cubic Sr3Al2O6: theory against experiment

Formation energy. Calculations give -3.272 eV/atom with r2SCAN+rVV10. In the lab it is -844.79 kcal/mol, or -3.3303 eV/atom (formation enthalpy, 298 K) and -3544.7 kJ/mol, or -3.3398 eV/atom (formation enthalpy, 298 K).

Band gap. Calculations give 4.59 eV with r2SCAN+rVV10 and 5.70 eV with DFT-HSE06. In the lab it is 6.3 eV.